DFT results

At the GGA-PBEsol level, ZrPd2Sn (Fm-3m) shows a cell volume per atom of 17.5 Å³ per atom.

According to HSE06 hybrid DFT, orthorhombic ScSbO$_{4}$ (#65) has a computed lowest direct bandgap of 3.382 eV.

According to HSE12s, ScZrTi2P2 (I4mm) has a cell volume per atom of 16.3 Å³ per atom.

At the r2SCAN+SOC level, tetragonal Zr$_{3}$Sc$_{2}$Zn intermetallic (#123) shows a N(E) within ~0.2 eV of E$_{F}$ of 1.175 states/eV per atom.

According to GGA-PBEsol, HgAlSBr (P3m1) has a lattice parameter a of 3.621 Å, a c lattice constant of 9.454 Å, a theoretical density of 5.253 g/cc, a mean nearest-neighbor separation of 2.602 Å and an average distance between each Br atom and its closest neighbour of 2.237 Å.

At the PBEsol+DMFT level, tetragonal LaRhAs (lanthanum rhodium arsenide) (#109) shows a largest paramagnetic-state d-shell local moment at long times of 0.075 μ_B, a largest unscreened (instantaneous) d-shell local moment of 1.175 μ_B and a QP mass enhancement of 1.069.

At the GW (G0W0 from r2SCAN) level, rhombohedral Pb$_{3}$SnS$_{4}$ (lead tin sulfide) (#166) shows a computed VBM–CBM gap of 0.55 eV.

At the GGA-PBEsol level, LaAu2Sn2 (P21/m) (remark: doubtful) shows a N(E) within ~0.2 eV of E$_{F}$ of 0.398 states/eV per atom.